Computed values

compound; symmetry; case; theory; mean size of an atom's magnetic moment [μB]; largest size of an atom's magnetic moment [μB]
cubic cobalt monosilicide (CoSi); P2_13; random distribution of interstitial nitrogen, concentration of 3.1 per 100 lattice sites, magnetic moments initialized parallel; LDA on PBEsol geometries; 0.00; 0.00